Simulation summary

orthorhombic intermetallic La$_{3}$Os (Pnma, orthorhombic); r2SCAN; average volume per atom 31 Å^3/atom